Computed values

Q: What does DFT (r2SCAN) give for an O atom (bonded to 2 Ga and 1 Zn; 3.22 Å from the defect) at an O vacancy holding one H (charge -1; as H on metal; the missing O was bonded to 1 In and 2 Ga; nearest metals Ga at 1.9 Å, Ga at 1.9 Å, Zn at 3.0 Å, Ga at 3.1 Å and Ga at 3.2 Å) in non-crystalline In–Ga–Zn oxide with [In]:[Ga]:[Zn] = 1:2:1 (remark: not checked against measurements; a learned potential made the glass; it may ionize in a larger cell; metals trap two of the electrons, and in HSE06 such forms are almost never as stable as charge +1; includes a lasting rearrangement of the glass; without the cell's charged background, about 0.2 eV higher per unit of positive charge; with the core hole its sign may differ)?
A: The initial-state O 1s binding energy relative to the average for oxygen in the defect-free film is 0.34 eV and the initial-state O 1s core-level shift (CLS) from the same atom's binding energy in the pristine structure is -0.14 eV.

Task: estimate the DFT (r2SCAN) result for an O atom (bonded to 1 In, 1 Ga and 1 Zn; 3.67 Å from the defect) at an O vacancy (charge +2; the missing O was bonded to 3 In and 1 Zn; nearest metals Zn at 2.4 Å, In at 2.4 Å, In at 2.5 Å, In at 2.7 Å and In at 2.9 Å) in non-crystalline In–Ga–Zn oxide with [In]:[Ga]:[Zn] = 1:3:6 (remark: not checked against measurements; a learned potential made the glass; includes a lasting rearrangement of the glass; without the cell's charged background, about 0.2 eV higher per unit of positive charge; with the core hole its sign may differ).
Answer: initial-state O 1s binding energy relative to the average for oxygen in the defect-free film 0.42 eV and initial-state O 1s core-level shift (CLS) from the same atom's binding energy in the pristine structure 0.17 eV

Q: What does DFT (r2SCAN) give for an O atom (bonded to 2 In, 1 Ga and 1 Zn; 2.92 Å from the defect) at an O vacancy with one H 2.7 Å away (charge -1; as H on metal; the missing O was bonded to 3 In; the metals nearest to the vacant site are Ga at 1.6 Å, In at 2.1 Å, In at 2.1 Å, In at 2.2 Å and In at 3.9 Å) in non-crystalline In–Ga–Zn oxide with [In]:[Ga]:[Zn] = 10:1:1 (remark: not checked against measurements; a learned potential made the glass; it may ionize in a larger cell; metals trap two of the electrons, and in HSE06 such forms are almost never as stable as charge +1; without the cell's charged background, about 0.2 eV higher per unit of positive charge; with the core hole its sign may differ)?
A: The initial-state O 1s binding energy relative to the average for oxygen in the defect-free film is -0.14 eV and the initial-state O 1s core-level shift (CLS) from the same atom's binding energy in the pristine structure is 0.09 eV.

Q: What does DFT (r2SCAN) give for an O atom (of a hydroxyl; neighbours Zn at 2.01 Å (which has 4 O), Zn at 2.05 Å (4 O), Zn at 2.16 Å (4 O); H at 1.002 Å; 1.0 Å from the defect) at interstitial H (charge +1; as a hydroxyl; nearest metals Zn at 2.3 Å, Zn at 2.3 Å, Zn at 2.4 Å, Zn at 2.6 Å and Zn at 2.9 Å) in amorphous gallium-zinc oxide (1:5 Ga:Zn) (remark: not checked against measurements; a learned potential made the glass; without the cell's charged background, about 0.2 eV higher per unit of positive charge; with the core hole its sign may differ)?
A: The initial-state O 1s binding energy relative to the average for oxygen in the defect-free film is 0.88 eV and the initial-state O 1s core-level shift (CLS) from the same atom's binding energy in the pristine structure is 1.01 eV.

Task: estimate the DFT (r2SCAN) result for an O atom (bonded to 2 In and 2 Zn; 2.49 Å from the defect) at an O vacancy with one H 4.1 Å away (charge -1; as H on metal; the missing O was bonded to 2 In and 2 Zn; the metals nearest to the vacant site are Zn at 1.6 Å, In at 1.8 Å, In at 2.5 Å, In at 3.1 Å and Zn at 3.3 Å) in amorphous indium-zinc oxide (1:1 In:Zn) (remark: not checked against measurements; a learned potential made the glass; metals trap two of the electrons, and in HSE06 such forms are almost never as stable as charge +1; without the cell's charged background, about 0.2 eV higher per unit of positive charge; with the core hole its sign may differ).
Answer: initial-state O 1s binding energy relative to the average for oxygen in the defect-free film 0.12 eV and initial-state O 1s core-level shift (CLS) from the same atom's binding energy in the pristine structure 0.14 eV

Q: What does DFT (r2SCAN) give for an O atom (of a hydroxyl; neighbours Zn at 1.96 Å (which has 4 O), In at 2.12 Å (6 O); H at 0.990 Å; 0.99 Å from the defect) at interstitial H (charge -1; as a hydroxyl; nearest metals In at 2.5 Å, Zn at 2.5 Å, In at 2.6 Å, In at 2.7 Å and In at 3.0 Å) in amorphous indium-zinc oxide (2:1 In:Zn) (remark: not checked against measurements; a learned potential made the glass; it may ionize in a larger cell; metals trap two of the electrons, and in HSE06 such forms are almost never as stable as charge +1; without the cell's charged background, about 0.2 eV higher per unit of positive charge; with the core hole its sign may differ)?
A: The initial-state O 1s binding energy relative to the average for oxygen in the defect-free film is -0.27 eV and the initial-state O 1s core-level shift (CLS) from the same atom's binding energy in the pristine structure is -0.27 eV.

Task: estimate the DFT (r2SCAN) result for an O atom (bonded to 3 In and 1 Ga; 3.61 Å from the defect) at an O vacancy with one H 2.3 Å away (charge -1; as H on metal; the missing O was bonded to 3 In and 1 Ga; the metals nearest to the vacant site are In at 1.9 Å, In at 1.9 Å, Ga at 2.1 Å, In at 2.6 Å and Ga at 3.6 Å) in amorphous InGaZnO4 (remark: not checked against measurements; a learned potential made the glass; it may ionize in a larger cell; metals trap two of the electrons, and in HSE06 such forms are almost never as stable as charge +1; without the cell's charged background, about 0.2 eV higher per unit of positive charge; with the core hole its sign may differ).
Answer: initial-state O 1s binding energy relative to the average for oxygen in the defect-free film 0.23 eV and initial-state O 1s core-level shift (CLS) from the same atom's binding energy in the pristine structure -0.14 eV

Task: estimate the DFT (r2SCAN) result for an O atom (bonded to 2 Ga and 1 Zn; 3.57 Å from the defect) at interstitial H (charge +1; as a hydroxyl; nearest metals Ga at 2.3 Å, Ga at 2.4 Å, Ga at 2.6 Å, Ga at 3.3 Å and Ga at 3.3 Å) in amorphous gallium-zinc oxide (2:1 Ga:Zn) (remark: not checked against measurements; a learned potential made the glass; without the cell's charged background, about 0.2 eV higher per unit of positive charge; with the core hole its sign may differ).
Answer: initial-state O 1s binding energy relative to the average for oxygen in the defect-free film -0.10 eV and initial-state O 1s core-level shift (CLS) from the same atom's binding energy in the pristine structure -0.12 eV

Q: What does DFT (r2SCAN) give for an O atom (bonded to 2 In, 1 Ga and 1 Zn; 3.74 Å from the defect) at interstitial H (charge -1; as H on metal; nearest metals In at 1.9 Å, In at 2.0 Å, In at 3.0 Å, Zn at 3.5 Å and Zn at 3.6 Å) in non-crystalline In–Ga–Zn oxide with [In]:[Ga]:[Zn] = 2:1:3 (remark: not checked against measurements; a learned potential made the glass; usually not the lowest form at this charge; includes a lasting rearrangement of the glass; without the cell's charged background, about 0.2 eV higher per unit of positive charge; with the core hole its sign may differ)?
A: The initial-state O 1s binding energy relative to the average for oxygen in the defect-free film is 0.05 eV and the initial-state O 1s core-level shift (CLS) from the same atom's binding energy in the pristine structure is 0.06 eV.

Q: What does DFT (r2SCAN) give for an O atom (neighbours Ga at 1.91 Å (which has 5 O), Zn at 2.01 Å (5 O), Zn at 2.06 Å (4 O), Zn at 2.07 Å (4 O); 2.72 Å from the defect) at an O vacancy (charge 0; the missing O was bonded to 2 Ga and 1 Zn; nearest metals Ga at 1.5 Å, Ga at 1.6 Å, Zn at 2.3 Å, Zn at 3.3 Å and Ga at 3.6 Å) in amorphous gallium-zinc oxide (1:1 Ga:Zn) (remark: not checked against measurements; a learned potential made the glass; with the core hole its sign may differ)?
A: The initial-state O 1s binding energy relative to the average for oxygen in the defect-free film is -0.13 eV and the initial-state O 1s core-level shift (CLS) from the same atom's binding energy in the pristine structure is 0.32 eV.

Q: What does DFT (r2SCAN) give for an O atom (bonded to 1 In and 2 Ga; 3.57 Å from the defect) at an O vacancy (charge 0; the missing O was bonded to 1 In and 2 Ga; nearest metals Ga at 1.3 Å, In at 1.9 Å, Ga at 2.0 Å, Zn at 3.3 Å and Ga at 3.4 Å) in amorphous In-Ga-Zn oxide (In:Ga:Zn = 1:4:1) (remark: not checked against measurements; a learned potential made the glass; with the core hole its sign may differ)?
A: The initial-state O 1s binding energy relative to the average for oxygen in the defect-free film is -0.10 eV and the initial-state O 1s core-level shift (CLS) from the same atom's binding energy in the pristine structure is -0.06 eV.

Q: What does DFT (r2SCAN) give for an O atom (bonded to 2 Ga and 1 Zn; 3.43 Å from the defect) at an O vacancy holding two H (charge +2; as one H on metal and a hydroxyl; the missing O was bonded to 2 Ga and 1 Zn; nearest metals Ga at 1.8 Å, Ga at 2.1 Å, Zn at 2.5 Å, Ga at 2.9 Å and Ga at 3.1 Å) in amorphous gallium-zinc oxide (5:1 Ga:Zn) (remark: not checked against measurements; a learned potential made the glass; without the cell's charged background, about 0.2 eV higher per unit of positive charge; with the core hole its sign may differ)?
A: The initial-state O 1s binding energy relative to the average for oxygen in the defect-free film is 0.01 eV and the initial-state O 1s core-level shift (CLS) from the same atom's binding energy in the pristine structure is 0.10 eV.

Task: estimate the DFT (r2SCAN) result for an O atom (bonded to 2 In and 2 Ga; 3.27 Å from the defect) at an O vacancy (charge 0; the missing O was bonded to 2 In and 2 Ga; nearest metals Ga at 1.6 Å, In at 1.8 Å, In at 2.5 Å, Ga at 2.8 Å and Zn at 2.9 Å) in non-crystalline In–Ga–Zn oxide with [In]:[Ga]:[Zn] = 2:3:1 (remark: not checked against measurements; a learned potential made the glass; with the core hole its sign may differ).
Answer: initial-state O 1s binding energy relative to the average for oxygen in the defect-free film 0.39 eV and initial-state O 1s core-level shift (CLS) from the same atom's binding energy in the pristine structure 0.28 eV

Q: What does DFT (r2SCAN) give for an O atom (bonded to 2 In and 1 Ga; 2.78 Å from the defect) at an O vacancy (charge 0; the missing O was bonded to 2 In and 1 Ga; nearest metals In at 1.9 Å, In at 2.1 Å, Ga at 2.1 Å, In at 3.4 Å and In at 3.5 Å) in amorphous indium-gallium oxide (3:1 In:Ga) (remark: not checked against measurements; a learned potential made the glass; it may ionize in a larger cell; with the core hole its sign may differ)?
A: The initial-state O 1s binding energy relative to the average for oxygen in the defect-free film is -0.12 eV and the initial-state O 1s core-level shift (CLS) from the same atom's binding energy in the pristine structure is 0.28 eV.

Task: estimate the DFT (r2SCAN) result for an O atom (bonded to 3 Ga; 3.46 Å from the defect) (the higher in shift of 2 such) at interstitial H (charge +1; as a hydroxyl; nearest metals Ga at 2.4 Å, Ga at 2.4 Å, Ga at 2.5 Å, Ga at 2.5 Å and Ga at 2.6 Å) in Ga₂O₃ in the amorphous state (remark: not checked against measurements; a learned potential made the glass; without the cell's charged background, about 0.2 eV higher per unit of positive charge; with the core hole its sign may differ).
Answer: initial-state O 1s binding energy relative to the average for oxygen in the defect-free film 0.12 eV and initial-state O 1s core-level shift (CLS) from the same atom's binding energy in the pristine structure 0.25 eV

Q: What does DFT (r2SCAN) give for an O atom (bonded to 4 In; 3.75 Å from the defect) at interstitial H (charge -1; as a hydroxyl; nearest metals Ga at 2.5 Å, In at 2.6 Å, In at 2.6 Å, Ga at 2.6 Å and In at 3.1 Å) in non-crystalline In–Ga–Zn oxide with [In]:[Ga]:[Zn] = 3:1:1 (remark: not checked against measurements; a learned potential made the glass; metals trap two of the electrons, and in HSE06 such forms are almost never as stable as charge +1; without the cell's charged background, about 0.2 eV higher per unit of positive charge; with the core hole its sign may differ)?
A: The initial-state O 1s binding energy relative to the average for oxygen in the defect-free film is -0.08 eV and the initial-state O 1s core-level shift (CLS) from the same atom's binding energy in the pristine structure is -0.05 eV.